Calculated properties

Within transition-state theory on optB88-vdW//r2SCAN+rVV10 (no better than guessing on published processes), the initial uptake of tricarbonyl(trimethylenemethane)ruthenium with no inhibitor on Cl-Si(100) (2×1, singly terminated dimer atoms) relative to a-SiO2 at a surface OH coverage of 4.1 nm⁻² (precursor at 10 Pa) (remark: r2SCAN+rVV10 missed its lab check on sticking probabilities; first steps on ideal surfaces, not a film's selectivity; one patch of a glass that a learned potential made; the reference surface relaxed to a lower form; the slab has a lower form; this approach missed its lab check on selectivity) is found to have a log10 relative uptake rate (Cl-terminated Si vs. SiO2, 150 °C) of -14.3.